Computed values

orthorhombic CoCe2Ge (Pmmn) was studied in r2SCAN, where its ΔH_f equals -0.6 eV/atom.
Within r²SCAN+rVV10, triclinic Mo3ZnS4 (P1) is found to have a ΔH_f of -0.8 eV/atom.
Within r2SCAN, cubic Laves phase Rh2Sr is found to have a ΔH_f of -0.3 eV/atom.
Within r2SCAN, tetragonal Ni2EuSb2 (I4/mmm) is found to have a ΔH_f of -0.6 eV/atom.
LaAgTe2 (P3m1) was studied in r²SCAN+rVV10, where its ΔH_f equals -1.2 eV/atom.
orthorhombic BiCs7Te (Amm2) was studied in r²SCAN+rVV10, where its ΔH_f equals -0.6 eV/atom.
Within r2SCAN, orthorhombic Al5Hf2 (Cmcm) is found to have a ΔH_f of -0.4 eV/atom.
orthorhombic AlGdSr2O5 (Fmmm) was studied in r2SCAN, where its ΔH_f equals -3.3 eV/atom.
Within r²SCAN+rVV10, MgGe14MoO32 (Cmmm) is found to have a ΔH_f of -2.0 eV/atom.
monoclinic PbPt2Y2Gd3 (C2/m) was studied in r2SCAN, where its ΔH_f equals -0.9 eV/atom.
monoclinic ScCu2GeS4 (Cm) was studied in r2SCAN, where its ΔH_f equals -0.9 eV/atom.
Within r²SCAN+rVV10, orthorhombic Ce2BCN (Cmcm) is found to have a ΔH_f of -1.0 eV/atom.